Computed values

LiS₂Sc in R-3m, #166, (0001) facet by r²SCAN → γ_surf 0.46 J/m^2
glaserite-type K₃Mo₂NaO₈ in P-3m1, #164, (11-20) facet by r²SCAN+rVV10 → γ_surf 0.42 J/m^2
AsGe₂O₆ in P4₂/mnm, #136, (100) facet by r²SCAN (remark: perhaps lowered by a distortion) → γ_surf 0.47 J/m^2
FeLa₂O₆Rh in P2₁/c, #14, (11-2) facet by r²SCAN → γ_surf 1.33 J/m^2
Mg₂Se₆Zn in P2₁/c, #14, (100) facet by r²SCAN+rVV10 → γ_surf 0.46 J/m^2
Al₃Ge₁₀P₃ in Pmm2, #25, (100) facet by r²SCAN+rVV10 → γ_surf 1.43 J/m^2
LaNb₇O₁₉ in P321, #150, (10-10) facet by r²SCAN → γ_surf 1.00 J/m^2
AuGa₂Li in Fm-3m, #225, (211) facet by r²SCAN → γ_surf 0.52 J/m^2
sulvanite-type copper vanadium telluride in P-43m, #215, (100) facet by r²SCAN (remark: may be polar) → γ_surf 0.51 J/m^2
FeCrO3 in Pna21, (013) surface by r²SCAN+U (remark: may be polar) → γ_surf 1.45 J/m^2
magnesium aluminum oxide in R-3, #148, (02-21) facet by r²SCAN → γ_surf 1.74 J/m^2 [experiment: MgAl2O4 (spinel, Fd-3m): mean surface energy 1.8 J/m² (surface enthalpy, derived indirectly, oxide melt solution calorimetry)]
Be₇HgTe₁₀Zn₂ in C2, #5, (112) facet by r²SCAN+rVV10 → γ_surf 0.50 J/m^2
O₆Sb₃Sc in P2₁, #4, (001) facet by r²SCAN+rVV10 → γ_surf 0.35 J/m^2
BGe₂IrOs₂Sc₃ in Amm2, #38, (102) facet by r²SCAN → γ_surf 2.07 J/m^2
RbFeF6 in R-3, (10-10) surface by r²SCAN+U → γ_surf 0.13 J/m^2
CdI in R3m, #160, (11-23) facet by r²SCAN+rVV10 → γ_surf 0.28 J/m^2
BeS₂ in Pa-3, #205, (511) facet by r²SCAN → γ_surf 0.21 J/m^2
O₈Ti₃Zr in P2, #3, (101) facet by r²SCAN → γ_surf 1.53 J/m^2
NbRu₂Ti in Pm-3m, #221, (221) facet by r²SCAN → γ_surf 2.60 J/m^2
TlSe-type thallium indium selenide, (100) facet by r²SCAN → γ_surf 0.20 J/m^2
B₈CaO₁₆Sr₃ in P2, #3, (001) facet, same orientation, cut at a different position by r²SCAN → γ_surf 0.76 J/m^2
BaRbSb in Pnma, #62, (110) facet by r²SCAN → γ_surf 0.29 J/m^2
Ag₆O₁₂S in F-43m, #216, (100) facet by r²SCAN → γ_surf 0.61 J/m^2
(C₂H₆)(CH₄)(HCl)₂(PBrF₂) in P-1, #2, (10-1) facet by r²SCAN+rVV10 (remark: perhaps lowered by a distortion) → γ_surf 0.07 J/m^2